Computed values

Formula  Functional  Remark  Reaction energy for separately adsorbed reactants and products [eV]
CHCCCH* → 2 CHC* on Rh(100)  RPBE//rev-vdW-DF2  not checked against measurements  -0.28